First-principles data

Compound  System  Theory  Remark  Mean cation Bader charge in cation plane 1 [e]  Mean cation Bader charge in cation plane 2 [e]  Mean cation Bader charge in cation plane 3 [e]  Mean cation Bader charge in cation plane 4 [e]  Mean cation Bader charge in cation plane 5 [e]  Mean cation Bader charge in cation plane 6 [e]
Pt(111)/wz-Al0.86Sc0.14N(0001)/Pt(111) heterostructure under short-circuit conditions  single-domain ordered alloy film of 8 cation planes, less abundant cation in zigzag chains, atomically sharp contacts to fcc platinum strained to the film, first plane at the interface P points away from  r²SCAN+rVV10  not checked against measurements  2.32  2.32  2.32  2.32  2.32  2.32
tetragonal (P4mm) BaTiO3(001) sandwiched between SrO-terminated SrIrO3(001) electrodes under short-circuit conditions  17 cation planes thick, ending in TiO2, cubic perovskite SrIrO3 strained to fit the film, abrupt single-domain model, planes counted from the interface that the polarization points away from  r²SCAN+rVV10  not checked against measurements  2.30  1.56  2.30  1.56  2.30  1.56